crystal, space group, method, result
intermetallic CaYGa2Al2, #164, DFT (r2SCAN), ħω_p 3.58 eV; root-mean-square Fermi velocity 5.87 ×10⁵ m/s; figure of merit ρ0λ 23.8 ×10⁻¹⁶ Ω m²; minimum plasma energy ħω_p 2.54 eV; plasma frequency along the direction where it is highest 3.99 eV; resistivity × MFP along the best axis 19.4 ×10⁻¹⁶ Ω m²
vanadium nickel germanide VNi12Ge3, #123, DFT (r2SCAN), principal EFG component Vzz at the V site 1.63 ×10²¹ V/m²; asymmetry parameter η of the V EFG tensor 0.00; magnitude of CQ(V) 2.05 MHz; highest V NQR frequency 0.438 MHz
C12H8AgF3N2O4S, #2, r²SCAN+rVV10, E_form -0.4 eV atom⁻¹
barium lanthanum molybdenum oxide Ba2LaMoO6, #12, r²SCAN+U, principal EFG component Vzz at the Ba site -3.52 ×10²¹ V/m²; asymmetry parameter η of the Ba EFG tensor 0.30; magnitude of CQ(Ba) 20.1 MHz; highest Ba NQR frequency 10.2 MHz; principal EFG component Vzz at the La site -6.96 ×10²¹ V/m²; asymmetry parameter η of the La EFG tensor 0.79
SrLaCuTeSe2, #63, r²SCAN+rVV10 shifted to the HSE06 gap, "na(589 nm) 2.89; n (E ∥ b, λ = 589 nm) 2.79; refractive index for 589 nm light polarised parallel to the c-axis 2.90"
intermetallic AgAu6Al2, #38, DFT (r2SCAN), L* (CIELAB colour) 88; CIELAB a* -1; CIELAB yellow-blue coordinate b* 5; C* 5
titanium niobium oxide TiNbO4, #65, r²SCAN+U, DOS(EF) 0.25 per eV per atom
Pb8Zr5Ti3O24, Pm, DFT (r2SCAN), b-axis hole effective mass 0.44 m₀; hole effective mass mh* at 4° from [100] 0.88 m₀; hole mass 4° off the ab-plane normal 1.1 m₀
intermetallic SrY2Ag3, #123, DFT (r2SCAN), K0 54 GPa
ZnGaON, P3m1, hybrid DFT (HSE06), calculated minimum direct energy gap 0.96 eV; calculated fundamental gap including spin–orbit effects 0.95 eV; calculated Eg^dir (with SOC) 0.95 eV
intermetallic Mn2Ni9Ga, #123, DFT (r2SCAN), d ln M/d ln V 0.77; B 191 GPa
CsLi6BiO6, R-3m, r²SCAN + SOC, spin-orbit-induced spin splitting in the valence band 0.00 meV; VB spin-splitting coefficient α 0.00 eV Å; magnitude of the conduction-band spin splitting 0.00 meV; conduction-band spin-splitting constant α 0.00 eV Å
Sr2PbCdCl8, P2/m, r²SCAN+rVV10, principal EFG component Vzz at the Sr site 2.01 ×10²¹ V/m²; asymmetry parameter η of the Sr EFG tensor 0.43; magnitude of CQ(Sr) 14.8 MHz; highest Sr NQR frequency 2.43 MHz; principal EFG component Vzz at the Pb site 10.8 ×10²¹ V/m²; asymmetry parameter η of the Pb EFG tensor 0.12
Sr4Ga(CN2)N3, #14, DFT (r2SCAN), mean Bader atomic volume of strontium 17.8 Å³; mean Bader atomic volume of gallium 13.4 Å³; mean Bader atomic volume of carbon 6.5 Å³; mean Bader atomic volume of nitrogen 18.7 Å³
intermetallic YNi4Cu, #187, DFT (r2SCAN), d ln M/d ln V 1.93; B 156 GPa
intermetallic ScNi2Al5, #139, DFT (r2SCAN), real part of the dielectric function at 633 nm 1.2; imaginary part of the dielectric constant at a wavelength of 633 nm 19